With transition-state theory on HSE06-D3(BJ)//r2SCAN+rVV10, we obtain for the reaction O-H* + SiH3(NSi2H6) → O-SiH3* + disilazane (first ligand exchange) on α-cristobalite SiO2(101) with 4.9 single silanols per nm² (1.63 nm² cell) (remark: r2SCAN+rVV10 missed its lab check on barriers) a log k (base 10, s⁻¹) referenced to the adsorbed state, T = 300 °C of 3.6 and a log k (base 10, s⁻¹) referenced to the adsorbed state, T = 400 °C of 4.7. With transition-state theory on r2SCAN+rVV10, we obtain for the reaction SiH4(g) → SiH3* + H* (dissociative adsorption) at the two atoms of one dimer (bare Si and bare Si) on 2×1-reconstructed Si(001), otherwise Br-terminated (2.36 nm² surface cell) (remark: this method missed its lab check on barriers) a log k (base 10, s⁻¹) referenced to the adsorbed state, T = 800 °C of 11.4 and a log k (base 10, s⁻¹) referenced to the adsorbed state, T = 1000 °C of 11.5. Calculations on the reaction N-MoCl4* + NH3 → N-MoCl3(NH2)* + HCl (co-reactant's ligand exchange; following N-H* + MoCl5 → N-MoCl4* + HCl; the grafted Mo is bonded to one N of the surface; one surface proton has also moved) on β-Si₃N₄(0001) terminated with 6.0 NH₂ and 6.0 NH groups per nm² (1.50 nm² surface cell) with transition-state theory on HSE06-D3(BJ)//r2SCAN+rVV10 (remark: r2SCAN+rVV10 missed its lab check on barriers; the products lie above the transition state) yield a log k (base 10, s⁻¹) referenced to the adsorbed state, T = 300 °C of 3.0 and a log k (base 10, s⁻¹) referenced to the adsorbed state, T = 400 °C of 4.6. Calculations on the reaction GeH2* → Ge* + H2(g) (elimination from an adsorbed fragment; the group's H leaves with one of its own H atoms) bridging the two atoms of one dimer (Ge and Ge) on otherwise bare Si(001)-2×1 with a single-atomic-layer Ge termination (2.36 nm² surface cell) with transition-state theory on HSE06-D3(BJ)//r2SCAN+rVV10 (remark: not checked against measurements; the surface rearranged as it relaxed) yield a base-10 logarithm of the barrier-crossing rate constant in s⁻¹ at 400 °C of 5.3, a base-10 logarithm of the barrier-crossing rate constant in s⁻¹ at 600 °C of 7.1, a base-10 logarithm of the barrier-crossing rate constant in s⁻¹ at 800 °C of 8.2 and a base-10 logarithm of the barrier-crossing rate constant in s⁻¹ at 1000 °C of 9.0.